crystal & case & functional & remark & valence band maximum below the vacuum level [eV] \\
\hline
AlBP2 & atomically thin sheet & PBEsol & - & 5.31 \\
InB2N3 & atomically thin sheet, uniaxial strain of +0.75% in the sheet plane, transverse to the shortest primitive vector & PBE & - & 5.21 \\
In3GaTe2Se2 & atomically thin sheet, uniaxial strain of +2% in the sheet plane, transverse to the shortest primitive vector & SCAN & doubtful & 5.81 \\
MoO3 & atomically thin sheet & HSE06@PBE & - & 9.61 \\